DFT results

| Formula | Space group | Functional | Result | experiment |
|---|---|---|---|---|
| Hf3RhIr2Bi3 | P3m1 | r2SCAN+rVV10 | density 14.05 g/cm³; energy above competing phases -40 meV/atom; cohesive energy 6.12 eV/atom | - |
| CaMn(CO3)2 | R-3 | r2SCAN | density 3.19 g/cm³; energy above competing phases -1 meV/atom; cohesive energy 5.85 eV/atom | density 3.1 g/cm³ (kutnahorite) |
| NbIrAl | P-62m | r2SCAN | density 10.71 g/cm³; cohesive energy 6.38 eV/atom; states at Fermi level 0.685 per eV per atom | - |
| RbFeCl3 | C2/c | r2SCAN+U | density 3.13 g/cm³; energy above competing phases -18 meV/atom | - |
| AlN4Cl3 | C2/c | r2SCAN+D4 | density 1.68 g/cm³; energy above competing phases 64 meV/atom | - |
| NaSrCuC4 | Cm | r2SCAN | density 3.11 g/cm³; energy above competing phases 188 meV/atom; cohesive energy 5.20 eV/atom | - |
| ScWI6 | Fm-3m | r2SCAN+rVV10 | density 4.60 g/cm³; energy above competing phases 416 meV/atom; cohesive energy 3.06 eV/atom | - |
| Sr2ZrSnO6 | P2_1/c | r2SCAN | density 5.89 g/cm³; energy above competing phases -15 meV/atom; cohesive energy 6.01 eV/atom | - |
| RbLiEu2F6 | P4/nmm | PBE | density 5.15 g/cm³; energy above competing phases 7 meV/atom; cohesive energy 4.69 eV/atom; states at Fermi level 0.10 per eV per atom | - |
| Tb2Mg3Ni2 | Cmmm | PBE | density 5.52 g/cm³; energy above competing phases 0 meV/atom; states at Fermi level 0.69 per eV per atom | - |
| K2CuTaSe4 | Fddd | r2SCAN+rVV10 | density 4.66 g/cm³; energy above competing phases -9 meV/atom; cohesive energy 4.23 eV/atom | - |
| Na2MgSi5O12 | C2 | r2SCAN | density 3.32 g/cm³; energy above competing phases 31 meV/atom; cohesive energy 5.93 eV/atom | - |